Computed values

When a Si-for-Sn substitution (SiSn) in SnAuSb2 (I-42d) (1/8 substitution) is calculated with hybrid DFT (HSE06), the density of states within about 0.4 eV of the Fermi level is 0.390 states/eV per atom.